Computed values

crystal  case  functional  remark  E_des of the gaseous product [eV]
α-quartz SiO2(10-10) at 7.6 vicinal silanol groups/nm²  etch step (*O)SiF3 + HF(g) → *OH + SiF4(g) (HF breaking the last Si-O back bond, with a neighbouring group of the surface as the proton's relay; once the site has reacted with 2 HF), A_cell = 1.31 nm²  rev-vdW-DF2//r²SCAN+rVV10  not checked against measurements; a better way to the gas may need less; other bonds change too  0.26